We ran r²SCAN+U on triclinic Fe₂InSnO₆ (P1) and found that its formation energy is -1.76 eV per atom.

When monoclinic SeS (C2) is calculated with r²SCAN+rVV10, the formation energy is 0.05 eV per atom.

When tetragonal Hf₅Al₁₁ (P4mm) is calculated with DFT (r2SCAN), the formation energy is -0.42 eV per atom.

We ran DFT (r2SCAN) on rhombohedral Ni₄Al₃Ge (R3) and found that its formation energy is -0.54 eV per atom.

When NiPd6Zn (P4/mmm) is calculated with DFT (r2SCAN), the formation energy is -0.15 eV per atom.

We ran DFT (r2SCAN) on monoclinic ScAuSb₂ (Cm) and found that its formation energy is -0.51 eV per atom.

When triclinic Li₂CuW₂O₈ (P1̄) is calculated with r²SCAN+U, the formation energy is -2.09 eV per atom.

When Li3Nb7O19 (P63/m) is calculated with DFT (r2SCAN), the formation energy is -2.77 eV per atom.

We ran DFT (r2SCAN) on Pd5AuZn4 (P4/mmm) and found that its formation energy is -0.52 eV per atom.

When tetragonal ordered Mg₀.₈Zn₀.₂Au (P4/mmm) is calculated with DFT (r2SCAN), the formation energy is -0.54 eV per atom.

We ran DFT (r2SCAN) on orthorhombic Pd₃GaO₆ (Cmmm) and found that its formation energy is -0.83 eV per atom.

When tetragonal BaAu₂ZnIn (I4̄m2) is calculated with DFT (r2SCAN), the formation energy is -0.58 eV per atom.

When hexagonal La₅MgAl₃ (P6₃/mcm) is calculated with DFT (r2SCAN), the formation energy is -0.26 eV per atom.

When monoclinic Hf₂Zn₂Ga (C2/m) is calculated with DFT (r2SCAN), the formation energy is -0.35 eV per atom.

When BaGe2F6 (C2/c) is calculated with DFT (r2SCAN), the formation energy is -2.89 eV per atom.

When tetragonal Cu₄Al (I4/m) is calculated with DFT (r2SCAN), the formation energy is -0.16 eV per atom.

We ran DFT (r2SCAN) on orthorhombic Hf₃Co₂Si₃ (Cmcm) and found that its formation energy is -0.82 eV per atom.

We ran r²SCAN+rVV10 on trigonal TlAgTeBr₆ (P312) and found that its formation energy is -0.50 eV per atom.

We ran r²SCAN+rVV10 on monoclinic Ga₂I₃ (P2₁/c) and found that its formation energy is -0.44 eV per atom.

When triclinic Sr₄Bi₁₁ (P1̄) is calculated with r²SCAN+rVV10, the formation energy is -0.47 eV per atom.

We ran DFT (r2SCAN) on monoclinic K₂ZrRe₂N₆ (C2/m) and found that its formation energy is -0.62 eV per atom.

When CeCm(PO4)2 (I-4m2) is calculated with r²SCAN+U, the formation energy is -3.29 eV per atom.

We ran r²SCAN+U+rVV10 on Cs6Fe3Br14 (P1) and found that its formation energy is -1.43 eV per atom.

When monoclinic Na₃PaI₂Cl₆ (C2/m) is calculated with r²SCAN+rVV10, the formation energy is -1.89 eV per atom.

We ran r²SCAN+rVV10 on triclinic AgHgAt₂ (P1̄) and found that its formation energy is -0.16 eV per atom.

We ran DFT (r2SCAN) on rhombohedral Ca₃Mg₂Ni₁₃ (R3̄m) and found that its formation energy is -0.11 eV per atom.

We ran DFT (r2SCAN) on monoclinic KLa(CO₃)₂ (C2/c) and found that its formation energy is -2.31 eV per atom.

We ran DFT (r2SCAN) on orthorhombic ordered Ba₀.₃₇₅Sr₀.₅Ca₀.₁₂₅ (Immm) and found that its formation energy is 0.07 eV per atom.

We ran DFT (r2SCAN) on tetragonal BaPtAl₃ (I4mm) and found that its formation energy is -0.65 eV per atom.

When tetragonal CoGaAlO₄ (P4₁) is calculated with r²SCAN+U, the formation energy is -2.39 eV per atom.

We ran DFT (r2SCAN) on monoclinic Sc₈NiCu₂ (C2/m) and found that its formation energy is -0.19 eV per atom.

When tetragonal CaCoBN (P4/nmm) is calculated with DFT (r2SCAN), the formation energy is -0.83 eV per atom.